First-principles data

C10H8Cu3I3N2S (P-1) by HSE06 -> calculated bandgap energy 2.11 eV
orthorhombic Ag5Al7 (Pmm2) by r2SCAN -> N(EF) 0.31 per eV per atom
orthorhombic ScTi5Pd6 (Immm) by r2SCAN -> formation energy per atom -0.57 eV atom⁻¹
triclinic C8H5BrO4 (P-1) by r2SCAN+rVV10 -> elastic stiffness C44 15.3 GPa, elastic stiffness C55 22.8 GPa, elastic stiffness C66 11.4 GPa, elastic stiffness C14 8.0 GPa, elastic stiffness C15 18.0 GPa, elastic stiffness C16 4.9 GPa
Mg4Au5Al (P4/mmm) by r2SCAN -> Au-5d N(EF) per eV per Au atom 0.049, Al-3p N(EF) per eV per Al atom 0.27
monoclinic RhAuBi6 (C2/m) by r2SCAN+rVV10 -> average Bader volume of Rh 21.0 Å³, average Bader volume of Au 25.9 Å³, average Bader volume of Bi 31.9 Å³
C6H16N2O6P2Pb (C2/c) by r2SCAN+rVV10 -> Pb 6p PDOS per atom integrated over occupied states 1.0, lead 6p band centre (filled states only, valence band top at zero) -2.93 eV, C 2p PDOS per atom integrated over occupied states 3.1, carbon 2p band centre (filled states only, valence band top at zero) -5.23 eV, P 3p PDOS per atom integrated over occupied states 1.3, phosphorus 3p band centre (filled states only, valence band top at zero) -5.75 eV
tetragonal CaPd4In6 (I-42m) by r2SCAN -> imaginary part of the dielectric constant due to interband transitions at 0.5 eV 61, imaginary part of the dielectric constant due to interband transitions at 0.75 eV 29, imaginary part of the dielectric constant due to interband transitions at 1 eV 19, imaginary part of the dielectric constant due to interband transitions at 1.25 eV 33, imaginary part of the dielectric constant due to interband transitions at 1.5 eV 24, imaginary part of the dielectric constant due to interband transitions at 2 eV 20
tetragonal Sc2Co2CuZn5 (P4/mbm) by r2SCAN -> Sc 3d PDOS per atom integrated over occupied states 2.2, occupied Sc 3d band centre relative to EF -1.95 eV, Co 3d PDOS per atom integrated over occupied states 8.1, occupied Co 3d band centre relative to EF -1.79 eV, Cu 3d PDOS per atom integrated over occupied states 9.8, occupied Cu 3d band centre relative to EF -3.04 eV
CsSrNbSe4 (P21/m) by r2SCAN+rVV10 -> electron effective mass along the b axis 0.69 m_e, effective mass of electrons at an angle of 19° to [10−1] 2.2 m_e, effective mass of electrons in the [101] direction 4.1 m_e
C5H6N3Br (P-1) by r2SCAN+rVV10 -> elastic stiffness C11 14.0 GPa, elastic stiffness C12 8.4 GPa, elastic stiffness C13 7.2 GPa, elastic stiffness C22 25.5 GPa, elastic stiffness C23 3.7 GPa, elastic stiffness C33 28.4 GPa
monoclinic Co3Ni5 (P2/m) by r2SCAN -> formation energy per atom 0.00 eV atom⁻¹
monoclinic LaCuTeS (P2_1/c) by r2SCAN -> elastic stiffness C46 -1.0 GPa
triclinic RbPbO2 (P-1) by r2SCAN -> mean Bader charge on rubidium atoms 0.84 e, mean Bader charge on lead atoms 1.57 e, mean Bader charge on oxygen atoms -1.20 e
tetragonal ScTaPt6 (P4/mmm) by r2SCAN -> shear modulus 118 GPa, elastic modulus 306 GPa, Poisson ratio (ν) 0.29, ρ_calc 18.5 g/cm^3, K 247 GPa, universal anisotropy index A^U 0.18
C6H8O3 (P21/c) by r2SCAN+rVV10 -> valence-band hole effective mass at an angle of 4° to a 2.4 m_e, effective mass of holes in the b direction 17 m_e, hole mass 4° off the ab-plane normal 24 m_e
orthorhombic Ba3Ag4In4 (Immm) by r2SCAN -> width of the hyperbolic frequency range 0.00 eV, average imaginary part of the interband relative permittivity (800–2500 nm) 37
CuIn2 (Fddd) by r2SCAN -> Cu-3d N(EF) per eV per Cu atom 0.081, In-5s N(EF) per eV per In atom 0.11, In-5p N(EF) per eV per In atom 0.29
monoclinic Na2PdCl6 (P2_1/c) by r2SCAN -> average Bader volume of Na 9.8 Å³, average Bader volume of Pd 12.6 Å³, average Bader volume of Cl 29.3 Å³
cubic CoRhZnGe (F-43m) by HSE06 -> calculated bandgap energy 0.00 eV
CuInMo2O8 (C2/c) by r2SCAN -> elastic stiffness C44 53.1 GPa, elastic stiffness C55 63.3 GPa, elastic stiffness C66 28.0 GPa, elastic stiffness C15 8.3 GPa, elastic stiffness C25 -3.1 GPa, elastic stiffness C35 9.0 GPa
KPu2Cl7 (Cmmm) by r2SCAN+U -> magnetic moment per atom 0.00 μ_B/atom
rhombohedral Ce2(C3H2O6)3·6H2O (R32) by r2SCAN+rVV10 -> NN H–O separation 0.97 angstrom, NN C–O separation 1.25 angstrom, NN Ce–O separation 2.44 angstrom
orthorhombic LaPdZn4 (Pmma) by r2SCAN -> N(EF) 0.53 per eV per atom